Calculated properties

Calculations on P21/c ZrO2 with 3.12% of the cations replaced by La and 3.12% by Nb (cell and ions relaxed to zero stress, single Zr30LaNbO64 SQS cell) with r2SCAN+rVV10 yield a mean Born effective charge of La of 4.33 e, a mean Born effective charge of Zr of 5.32 e, a mean Born effective charge of Nb of 6.28 e and a mean Born effective charge of O of -2.66 e. With r2SCAN+rVV10, we obtain for monoclinic (P21/c) Hf0.5Zr0.5O2 with La on 6.25% of the cation sites and compensating vacancies on 1.56% of the O sites (clamped to the polar phase's (001) plane at -3% biaxial strain, in its own lowest orientation, one quasi-random Hf15Zr15La2O63 cell) a mean Born effective charge of La of 4.35 e, a mean Born effective charge of Hf of 5.18 e, a mean Born effective charge of Zr of 5.24 e and a mean Born effective charge of O of -2.62 e. With r2SCAN+rVV10, we obtain for P21/c ZrO2 with 12.5% of the cations replaced by La and 12.5% by Ta (cell and ions relaxed to zero stress, single Zr24La4Ta4O64 SQS cell) a mean Born effective charge of La of 4.32 e, a mean Born effective charge of Zr of 5.34 e, a mean Born effective charge of Ta of 6.35 e and a mean Born effective charge of O of -2.67 e. Calculations on tetragonal (P42/nmc) ZrO2 with La on 6.25% of the cation sites and compensating vacancies on 1.56% of the O sites, with the dopants filling adjacent cation planes in turn, normal to the polar phase's b axis (stress-free, Zr30La2O63 cell) with r2SCAN+rVV10 (remark: the tetragonal cell is distorted, and is tetragonal only on average) yield a mean Born effective charge of La of 4.29 e, a mean Born effective charge of Zr of 5.42 e and a mean Born effective charge of O of -2.72 e. Calculations on t-HfO2:La (P42/nmc) with 6.25% La on the cation sublattice and 1.56% charge-compensating V_O on the O sublattice (in-plane lattice fixed to the polar phase's (001) plane at -1% biaxial strain, most stable orientation of this phase, one Hf30La2O63 special quasirandom structure) with r2SCAN+rVV10 (remark: the tetragonal cell is distorted, and is tetragonal only on average) yield a mean Born effective charge of La of 4.23 e, a mean Born effective charge of Hf of 5.21 e and a mean Born effective charge of O of -2.61 e. With r2SCAN+rVV10, we obtain for tetragonal P42/nmc ZrO2 co-doped with La on 6.25% of cation sites and H on 3.12% of anion sites (cell and ions relaxed to zero stress, single Zr30La2O62H2 SQS cell) a mean Born effective charge of La of 4.19 e, a mean Born effective charge of Zr of 5.42 e, a mean Born effective charge of O of -2.73 e and a mean Born effective charge of H of -0.98 e. With r2SCAN+rVV10, we obtain for Hf0.5Zr0.5O2 in the monoclinic P21/c phase with cation-site fractions of 3.12% La and 3.12% Gd and a compensating O-site vacancy fraction of 1.56% (cell and ions relaxed to zero stress, single Hf15Zr15LaGdO63 SQS cell) a mean Born effective charge of La of 4.32 e, a mean Born effective charge of Hf of 5.17 e, a mean Born effective charge of Zr of 5.22 e, a mean Born effective charge of Gd of 4.00 e and a mean Born effective charge of O of -2.61 e. Calculations on t-HfO2:La (P42/nmc) with 12.5% La on the cation sublattice and 3.12% charge-compensating V_O on the O sublattice (in-plane lattice fixed to the polar phase's (001) plane at -2% biaxial strain, most stable orientation of this phase, one Hf28La4O62 special quasirandom structure) with r2SCAN+rVV10 (remark: the tetragonal cell is distorted, and is tetragonal only on average) yield a mean Born effective charge of La of 4.24 e, a mean Born effective charge of Hf of 5.20 e and a mean Born effective charge of O of -2.62 e. Calculations on HfO2 in the monoclinic P21/c phase with cation-site fractions of 12.5% La and 6.25% Ce and a compensating O-site vacancy fraction of 3.12% (cell and ions relaxed to zero stress, single Hf26La4Ce2O62 SQS cell) with r2SCAN+rVV10 yield a mean Born effective charge of La of 4.28 e, a mean Born effective charge of Hf of 5.13 e, a mean Born effective charge of Ce of 5.33 e and a mean Born effective charge of O of -2.60 e. With r2SCAN+rVV10, we obtain for polar orthorhombic (Pca21) ZrO2 with La on 6.25% of the cation sites, compensating vacancies on 1.56% of the O sites and uncompensated vacancies on 1.56% of the O sites (stress-free, one quasi-random Zr30La2O62 cell) (remark: the gap is narrow, which makes responses unsure) a mean Born effective charge of La of 3.97 e, a mean Born effective charge of Zr of 5.34 e and a mean Born effective charge of O of -2.71 e. Calculations on orthorhombic Pca2_1 Hf0.5Zr0.5O2 with La and Ce on 6.25% and 3.12% of the cation sites and compensating V_O on 1.56% of the O sites (cell and ions relaxed to zero stress, single Zr15Hf14La2CeO63 SQS cell) with r2SCAN+rVV10 yield a mean Born effective charge of La of 4.30 e, a mean Born effective charge of Hf of 5.25 e, a mean Born effective charge of Zr of 5.33 e, a mean Born effective charge of Ce of 5.45 e and a mean Born effective charge of O of -2.66 e. Calculations on the tetragonal polymorph of ZrO2 (P42/nmc) with 3.12% of its cation sites taken by La and 3.12% by Ta (cell and ions relaxed to zero stress, single Zr30LaTaO64 SQS cell) with r2SCAN+rVV10 yield a mean Born effective charge of La of 4.25 e, a mean Born effective charge of Zr of 5.45 e, a mean Born effective charge of Ta of 6.08 e and a mean Born effective charge of O of -2.72 e. With r2SCAN+rVV10, we obtain for t-phase (P42/nmc) HfO2 with La and Al dopants on 6.25% and 6.25% of the cation sites and compensating vacancies on 3.12% of the O sublattice (cell and ions relaxed to zero stress, single Hf28La2Al2O62 SQS cell) (remark: the tetragonal cell is distorted, and is tetragonal only on average) a mean Born effective charge of La of 4.25 e, a mean Born effective charge of Hf of 5.16 e, a mean Born effective charge of Al of 3.09 e and a mean Born effective charge of O of -2.57 e.